At the PBEsol level, orthorhombic ordered Cd0.5Hg0.5O (#51) (1:1 superlattice) shows a D(E) averaged from about 0.4 eV below to about 0.4 eV above E_F of 0.180 states/eV per atom.
According to PBEsol, tetragonal CoSi2 (cobalt disilicide) (#140) has a D(E) averaged from about 0.4 eV below to about 0.4 eV above E_F of 0.359 states/eV per atom.